First-principles data

In$_2$O$_3$ (amorphous), O atom (bonded to 3 In at 2.09 to 2.15 Å), quenched sample no. 5, free of defects
functional: r2SCAN with semicore states
remark: such values missed their lab check; a learned potential made the glass
¹⁷O quadrupolar coupling constant C_Q: 4.55 MHz

β-Ga2O3 in C2/m, Li on Ga's site next to Si on Ga's site, charge +1, spin 1, on the Ga site with 4 O at a mean 1.84 Å and the Ga site with 4 O at a mean 1.84 Å, about C1 symmetry, nucleus: O with 3 Ga at 1.85 to 2.00 Å, 4.93 Å from the atom with the most spin
functional: HSE06
net p-electron spin within the atom's projector augmented-wave sphere: 0.113 electrons

H$_2$O(ads) → OH(ads) + H(ads) on chd-precovered (1.2 nm⁻²) Ru(10$\bar{1}$5), 1.69 nm² cell, chd: 1,3-cyclohexadiene
functional: harmonic transition-state theory on optB88-vdW//rev-vdW-DF2
remark: the same calculation in rev-vdW-DF2 missed its lab check on clean surfaces' barriers; any barrier to entering the layer is left out
log10(s$_r$) at 300 °C, with s$_r$ the reactive sticking coefficient without blocking by the layer: -1.3

wurtzite gallium nitride in P6$_3$mc, Be–vacancy defect pair (Be$_\text{Ga}$–V$_\text{Ga}$), M$_{tot}$ = 2 μ_B at q = 0, M$_{tot}$ = 3 μ_B at q = -1
functional: r2SCAN
remark: the same atoms are lower as another defect; may be a broken-symmetry spin state; the spin is unsure
mass-weighted structural difference ΔQ = (Σ m$_i$ ΔR_i²)^½ between charge states 0 and -1: 1.33 amu^½ Å
largest atom displacement on changing charge state, 0/-1: 0.11 Å